Computed values

amorphous Fe88P12 | r²SCAN (remark: a learned potential made the glass; some cells are partly ordered; this method failed its lab check) | vibrational thermal conductivity at 300 K 0.94 W/(m K)
a-SrTiO3, niobium-for-titanium substitution (Nb_Ti) | HSE (remark: this method missed its lab check; a learned potential made the glass; only 2 of 6 sites gave a value) | standard deviation over sites of the vertical level above valence band (charge -1 to 0) 0.14 eV
a-La–Si–O–N (22.4 at.% La, 17.6 at.% Si, 42 at.% O and 18 at.% N) | HSE (remark: a learned potential made the glass) | calculated gap with tail states 4.103 eV
a-Bi–Ba–Pb–O (19.8 at.% Bi, 18 at.% Ba, 7.2 at.% Pb and 55 at.% O) | r²SCAN+rVV10 (remark: a learned potential made the glass) | density 6.936 g/cm³ | Young's modulus 33.608 GPa | mean coordination of the cations 4.765 | mean bond length 2.461 Å | formation energy -1.880 eV/atom
a-Si–K–O (31.2 at.% Si, 4.3 at.% K and 64.5 at.% O) | r²SCAN+rVV10 (remark: a learned potential made the glass; the cells have voids) | Cahill-Pohl minimum thermal conductivity at 300 K 0.94 W/(m K) | Cahill-Pohl minimum thermal conductivity at high temperature 1.1 W/(m K) | longitudinal speed of sound 5.39 km/s | transverse speed of sound 3.21 km/s
amorphous Sb25Ge17Si10S48 | HSE (remark: a learned potential made the glass) | calculated gap without tail states 2.036 eV
a-Hf–La–O (22.7 at.% Hf, 12.8 at.% La and 64.5 at.% O) | r²SCAN+rVV10 (remark: a learned potential made the glass) | electronic dielectric constant 4.23 | static dielectric constant 22.8
a-GeAsTeS (atomic ratio Ge:As:Te:S = 30:7:28:35) | r²SCAN (remark: a learned potential made the glass) | static dielectric constant 12.716
amorphous Al50Si50 oxynitride with 35% N | r²SCAN+rVV10 (remark: a learned potential made the glass) | electronic dielectric constant 3.10 | static dielectric constant 7.93
a-WO3, niobium-for-tungsten substitution (Nb_W) | HSE (remark: this method missed its lab check; a learned potential made the glass) | standard deviation over sites of the vertical level above valence band (charge 0 to -1) 0.29 eV
a-HfO2, hafnium vacancy defect (Vac_Hf), mean over sites | HSE (remark: this method missed its lab check; a learned potential made the glass) | vertical level above valence band (charge -3 to -4) 3.67 eV | vertical level below conduction band (charge -3 to -4) 1.94 eV
a-Sn–Al–Mg–O (22.5 at.% Sn, 7.7 at.% Al, 6.6 at.% Mg and 63.2 at.% O) | r²SCAN (remark: a learned potential made the glass) | static dielectric constant 13.739
a-GeSbTe (atomic ratio Ge:Sb:Te = 17:39:44) | r²SCAN+rVV10 (remark: a learned potential made the glass; this method failed its lab check; its conductivities tend to be low) | Allen-Feldman thermal conductivity (600 K) 0.155 W/(m K)
amorphous Ge61Ti39 oxide | r²SCAN+rVV10 (remark: a learned potential made the glass; this method failed its lab check; its conductivities tend to be low) | Allen-Feldman thermal conductivity (100 K) 0.412 W/(m K) | Allen-Feldman thermal conductivity (150 K) 0.543 W/(m K) | Allen-Feldman thermal conductivity (200 K) 0.631 W/(m K) | Allen-Feldman thermal conductivity (250 K) 0.693 W/(m K) | Allen-Feldman thermal conductivity (400 K) 0.801 W/(m K) | Allen-Feldman thermal conductivity (500 K) 0.837 W/(m K)
amorphous In70W16Zn14 oxide | r²SCAN with HSE06's shift (remark: a learned potential made the glass) | calculated Tauc gap 3.164 eV | refractive index at 633 nm 2.119
amorphous Si66Y34 oxide | HSE (remark: a learned potential made the glass) | calculated gap with tail states 5.753 eV